* CsCl-type RhSc: r2SCAN density 7.425 g/cm³, mean distance to the nearest neighbour 2.780 Å, lattice constant a 3.210 Å, mean distance from the Sc site to its 8 nearest neighbours 2.780 Å [expt.: a = 3.206 Å (CsCl type)]